Computed values

At the CCSD(T) (Psi4, basis: jun-cc-pV(T+d)Z, threshold: 0.0005) level, the process in which HF and H2O jointly react with F3Si-OSiF3 shows a barrier height of 0.154 eV.

According to CCSD(T) at the basis limit, the reaction of the (HO)2Si moiety of H-capped cyclo-Si2O2 with HF has a barrier height of 0.491 eV and an energy of products relative to reactants of -1.669 eV.

According to CCSD(T) at the basis limit, the reaction of the H2Si moiety of H-capped cyclo-Si3O3 with HF has a barrier height of 0.807 eV and an energy of products relative to reactants of -0.545 eV.

At the MP2 (Psi4) level, the exchange reaction of COF2 with (HO)3Si-OH shows a barrier height of 1.194 eV.

At the CCSD(T) at the basis limit level, the HF + F(HO)2Si-OH reaction shows a barrier height of 0.684 eV and an energy of products relative to reactants of -0.403 eV.

At the MP2 (PySCF, basis: jun-cc-pV(Q+d)Z) level, the loss of C2H4 from F3Si–CH2CH2F shows a barrier height of 1.263 eV.

At the CCSD(T) (PySCF, jul-cc-pV(D+d)Z) level, the reaction of the F2Si moiety of F-capped cyclo-Si2O2 with HF shows a barrier height of 0.442 eV.

At the CCSD(T) at the basis limit level, the loss of CO from (H3C)3Si–OCF shows a barrier height of 0.670 eV and an energy of products relative to reactants of -2.323 eV.

At the ωB97M-V (Psi4, def2-TZVPD) level, the loss of COF2 from (H3C)3Si–OCF3 shows a barrier height of 1.508 eV.

At the CCSD(T) (Psi4, basis: jun-cc-pV(T+d)Z, threshold: 0.0002) level, the process in which HF and CH3OH jointly react with F3Si-OSiF3 shows a barrier height of -0.154 eV.